First-principles data

InAs, Cd replacing In, charge state -1, free-carrier scattering neglected, defect concentration 1 × 10²⁰ cm⁻³, T = 300 K, RTA
functional: r²SCAN + T-matrix and Boltzmann transport
remark: this method missed its lab check on dopants that give free carriers; the defect's scattering is probably a little low; the host's gap nearly or wholly closes in this functional
frequency up to which the spectral thermal conductivity integrates to 50% of κ_lat: 1.0 THz
phonon mean free path Λ corresponding to a normalized cumulative thermal conductivity of 50%: 400 nm